| compound | case | theory | remark | enthalpy at 298 K relative to the separated reactants [kJ/mol] |
|---|---|---|---|---|
| reactant complex for gas-phase oxidative addition of SiH2Cl2 to PtCl2(CO) to give PtH(SiHCl2)Cl2(CO) | singlet state | ωB97M-V//ωB97X-D3(BJ) | not checked against measurements | -90.8 |